Nb substituting for Hf next to a F interstitial defect (Nb_Hf–Fᵢ) in baddeleyite-type HfO₂ (charge -1, spin 1/2, about C1 symmetry, nucleus: O with 1 Nb at 2.02 Å and 2 Hf at 2.08 to 2.13 Å, 2.02 Å from the atom with the most spin) was studied in r2SCAN on HSE06 geometries (remark: in a test radical the isotropic part was over 25% off the all-electron value), where its ¹⁷O hyperfine coupling (Axx + Ayy + Azz)/3 equals 0.92 MHz and its electron–nuclear dipolar coupling constant T for ¹⁷O (A∥ = A_iso + 2T) equals -3.38 MHz. Na on Mg's site next to a vacancy of O in MgO (space group Fm-3m) (charge 0, spin 1/2, about C4v symmetry, nucleus: O with 5 Mg at 2.02 to 2.11 Å and 1 Na at 2.21 Å, 4.8 Å from the atom with the most spin, mean of 4 alike) was studied in PBEsol on HSE06 geometries, where its ¹⁷O hyperfine coupling (Axx + Ayy + Azz)/3 equals -9.17 MHz, its electron–nuclear dipolar coupling constant T for ¹⁷O (A∥ = A_iso + 2T) equals -1.79 MHz, its ¹⁷O nuclear quadrupole coupling e²Qq/h equals 1.10 MHz and its atomic spin population (Voronoi partitioning) equals 0.012 electrons. S substituting for O next to Sn substituting for Si (S_O–Sn_Si) in α-quartz SiO₂ (space group P3₂21) (charge +3, spin 1/2, about C1 symmetry, nucleus: O with 2 Si at 1.59 to 1.63 Å, 3.91 Å from the atom with the most spin) was studied in r2SCAN on HSE06 geometries (remark: in a test radical the isotropic part was over 25% off the all-electron value), where its ¹⁷O hyperfine coupling (Axx + Ayy + Azz)/3 equals -2.12 MHz and its electron–nuclear dipolar coupling constant T for ¹⁷O (A∥ = A_iso + 2T) equals -0.93 MHz. Within r2SCAN on HSE06 geometries, a Ni interstitial defect (Niᵢ) in sapphire (Al₂O₃) (charge -1, spin 1/2, about C1 symmetry, nucleus: O with 3 Al at 1.81 to 1.94 Å and 1 Ni at 1.98 Å, 1.98 Å from the atom with the most spin) (remark: this charge is never the stable one; in a test radical the isotropic part was over 25% off the all-electron value) is found to have a ¹⁷O hyperfine coupling (Axx + Ayy + Azz)/3 of -117 MHz and an electron–nuclear dipolar coupling constant T for ¹⁷O (A∥ = A_iso + 2T) of -10.8 MHz. Ca substituting for Zr next to Ta substituting for Zr (Ca_Zr–Ta_Zr) in baddeleyite (ZrO₂) (charge 0, spin 1/2, about C1 symmetry, nucleus: O with 2 Zr at 2.13 to 2.22 Å and 1 Ca at 2.28 Å, with the most spin) was studied in HSE06 (remark: this charge is never the stable one), where its ¹⁷O hyperfine coupling (Axx + Ayy + Azz)/3 equals -40.9 MHz, its electron–nuclear dipolar coupling constant T for ¹⁷O (A∥ = A_iso + 2T) equals -125 MHz, its ¹⁷O nuclear quadrupole coupling e²Qq/h equals -15.2 MHz, its EFG asymmetry (Vxx − Vyy)/Vzz equals 0.11, its atomic spin population (Voronoi partitioning) equals 0.854 electrons and its s-orbital spin population in the atom's PAW sphere equals 0.011 electrons. Within DD-PBE0 on HSE06 geometries, Al on Ti's site next to Ga on Ti's site in rutile TiO2 (space group P42/mnm) (charge -1, spin 1/2, about C1 symmetry, nucleus: O with 2 Ti at 1.89 to 1.99 Å and 1 Al at 1.94 Å, 2.69 Å from the atom with the most spin, mean of 2 alike) (remark: this charge is never the stable one) is found to have a ¹⁷O hyperfine coupling (Axx + Ayy + Azz)/3 of -5.46 MHz, an electron–nuclear dipolar coupling constant T for ¹⁷O (A∥ = A_iso + 2T) of -5.85 MHz and an atomic spin population (Voronoi partitioning) of 0.033 electrons. Within HSE06, Sb substituting for Hf (Sb_Hf) in ordered Hf₀.₅Zr₀.₅O₂ (space group Pc) (polar orthorhombic phase, Hf and Zr in alternate (001) planes, charge 0, spin 1/2, about C1 symmetry, nucleus: O with 1 Sb at 2.04 Å, 1 Hf at 2.13 Å and 1 Zr at 2.17 Å, 2.04 Å from the atom with the most spin) (remark: this charge is never the stable one) is found to have a ¹⁷O hyperfine coupling (Axx + Ayy + Azz)/3 of -87.1 MHz, an electron–nuclear dipolar coupling constant T for ¹⁷O (A∥ = A_iso + 2T) of -21.6 MHz, a ¹⁷O nuclear quadrupole coupling e²Qq/h of -4.50 MHz, an EFG asymmetry (Vxx − Vyy)/Vzz of 0.69, an atomic spin population (Voronoi partitioning) of 0.129 electrons and a s-orbital spin population in the atom's PAW sphere of 0.011 electrons. Within r2SCAN on HSE06 geometries, N substituting for O next to Zn substituting for In (N_O–Zn_In) in bixbyite In₂O₃ (charge +1, spin 1/2, on the In site with 6 O at a mean 2.19 Å, about C1 symmetry, nucleus: O with 1 Zn at 2.02 Å and 3 In at 2.13 to 2.24 Å, 3.16 Å from the atom with the most spin) (remark: in a test radical the isotropic part was over 25% off the all-electron value) is found to have a ¹⁷O hyperfine coupling (Axx + Ayy + Azz)/3 of -11.0 MHz and an electron–nuclear dipolar coupling constant T for ¹⁷O (A∥ = A_iso + 2T) of -4.12 MHz. Within r2SCAN on HSE06 geometries, Ru substituting for Ge (Ru_Ge) in rutile GeO₂ (space group P4₂/mnm) (charge 0, spin 1, about D2h symmetry, nucleus: O with 3 Ge at 1.88 to 1.91 Å, 3.93 Å from the atom with the most spin, mean of 8 alike) (remark: in a test radical the isotropic part was over 25% off the all-electron value) is found to have a ¹⁷O hyperfine coupling (Axx + Ayy + Azz)/3 of -1.11 MHz and an electron–nuclear dipolar coupling constant T for ¹⁷O (A∥ = A_iso + 2T) of -0.44 MHz. Hf substituting for La next to a H interstitial defect (Hf_La–Hᵢ) in A-La₂O₃ (charge -1, spin 1/2, about Cs symmetry, nucleus: O with 4 La at 2.32 to 2.41 Å, 2.41 Å from the atom with the most spin, mean of 2 alike) was studied in HSE06 (remark: a lower, rearranged state exists; the cell is far too small for this state), where its ¹⁷O hyperfine coupling (Axx + Ayy + Azz)/3 equals -2.72 MHz, its electron–nuclear dipolar coupling constant T for ¹⁷O (A∥ = A_iso + 2T) equals -4.27 MHz, its ¹⁷O nuclear quadrupole coupling e²Qq/h equals 0.98 MHz, its EFG asymmetry (Vxx − Vyy)/Vzz equals 0.72, its atomic spin population (Voronoi partitioning) equals 0.080 electrons and its atomic p spin population ρp (PAW sphere) equals 0.017 electrons. Ca substituting for Ga next to Li substituting for Ga (Ca_Ga–Li_Ga) in β-Ga₂O₃ (charge 0, spin 1/2, on the Ga site with 4 O at a mean 1.84 Å and the Ga site with 6 O at a mean 2.00 Å, about C1 symmetry, nucleus: O with 1 O at 1.31 Å, 1 Li at 1.92 Å and 1 Ga at 2.00 Å, 1.31 Å from the atom with the most spin) was studied in r2SCAN on HSE06 geometries (remark: in a test radical the isotropic part was over 25% off the all-electron value), where its ¹⁷O hyperfine coupling (Axx + Ayy + Azz)/3 equals -58.9 MHz and its electron–nuclear dipolar coupling constant T for ¹⁷O (A∥ = A_iso + 2T) equals -74.9 MHz. Ag substituting for Zn next to Na substituting for Zn (Ag_Zn–Na_Zn) in wurtzite ZnO (charge -1, spin 1/2, about Cs symmetry, nucleus: O with 3 Zn at 1.94 to 1.95 Å and 1 Ag at 2.26 Å, 2.26 Å from the atom with the most spin, mean of 2 alike) was studied in PBEsol on HSE06 geometries (remark: sensitive to the k-mesh), where its ¹⁷O hyperfine coupling (Axx + Ayy + Azz)/3 equals -18.1 MHz, its electron–nuclear dipolar coupling constant T for ¹⁷O (A∥ = A_iso + 2T) equals -14.6 MHz and its atomic spin population (Voronoi partitioning) equals 0.091 electrons. Within HSE06, Si substituting for Y next to an Y vacancy defect (Si_Y–Vac_Y) in cubic Y₂O₃ (charge -1, spin 1/2, on the Y site with 6 O at a mean 2.28 Å and the Y site with 6 O at a mean 2.28 Å, about C1 symmetry, nucleus: O with 1 Si at 1.68 Å and 3 Y at 2.53 to 2.87 Å, 2.72 Å from the atom with the most spin) (remark: this charge is never the stable one) is found to have a ¹⁷O hyperfine coupling (Axx + Ayy + Azz)/3 of -11.4 MHz, an electron–nuclear dipolar coupling constant T for ¹⁷O (A∥ = A_iso + 2T) of -9.53 MHz, a ¹⁷O nuclear quadrupole coupling e²Qq/h of -4.05 MHz, an EFG asymmetry (Vxx − Vyy)/Vzz of 0.22, an atomic spin population (Voronoi partitioning) of 0.052 electrons and a s-orbital spin population in the atom's PAW sphere of 0.002 electrons. Within r2SCAN on HSE06 geometries, Y on Zr's site next to a vacancy of O in ZrSiO4 (space group I41/amd) (charge 0, spin 1/2, about Cs symmetry, nucleus: O with 1 Si at 1.63 Å and 2 Zr at 2.13 to 2.32 Å, 3.31 Å from the atom with the most spin, mean of 2 alike) (remark: this charge is never the stable one; in a test radical the isotropic part was over 25% off the all-electron value) is found to have a ¹⁷O hyperfine coupling (Axx + Ayy + Azz)/3 of -4.22 MHz and an electron–nuclear dipolar coupling constant T for ¹⁷O (A∥ = A_iso + 2T) of -1.85 MHz.